Task: estimate the ωB97X-D3(BJ) result for the pre-reactive complex for gas-phase ligand exchange between Mo(CH3)F5 and Al(CH3)3 to form Mo(CH3)2F4 and Al(CH3)2F (multiplicity = 1).
Answer: entropy at 298 K and 1 bar relative to the separated reactants -169.8 J/(mol K) and total Hirshfeld charge on the first reactant's atoms 0.25 e

Task: estimate the LAK on r²SCAN geometries result for an O atom (bonded to 1 In and 3 Zn; to 2 In and 2 Zn without the defect; 3.20 Å from the defect) at an O vacancy holding one H (charge +1; as H on metal; the missing O was bonded to 1 In and 3 Zn; nearest metals Zn at 2.0 Å, Zn at 2.1 Å, In at 2.4 Å, Zn at 2.8 Å and Zn at 3.4 Å) in amorphous indium zinc oxide with an atomic In:Zn ratio of 1:3 (remark: such values missed their lab check; a learned potential made the glass).
Answer: quadrupole coupling C_Q of ¹⁷O -1.53 MHz

Task: estimate the r²SCAN result for a Ga atom (bonded to 4 O; 2.40 Å from the defect) at interstitial H (charge +1; as a hydroxyl; nearest metals Ga at 2.2 Å, Ga at 2.4 Å, Ga at 2.5 Å, In at 2.9 Å and Ga at 3.3 Å) in amorphous indium gallium oxide with an atomic In:Ga ratio of 1:2 (remark: such values missed their lab check; a learned potential made the glass).
Answer: quadrupole coupling C_Q of ⁷¹Ga 26.9 MHz and field-gradient asymmetry η 0.70

Q: What does HSE give for substitutional carbon on the silicon site in the vicinity of the polar-face 4H-SiC/SiO2 interface (a-SiO2/4H-SiC(000-1) C-face, interface 2, 1.3 Å into the a-SiO2, site bonded to 4 O) (remark: one site in one model; one charge is only metastable; this method missed its lab check)?
A: The transition level above valence band of 4H-SiC (+1/0) is -0.10 eV, the transition level below conduction band of 4H-SiC (+1/0) is 3.23 eV, the transition level above valence band of amorphous SiO2 (+1/0) is 2.20 eV and the transition level below conduction band of amorphous SiO2 (+1/0) is 5.27 eV.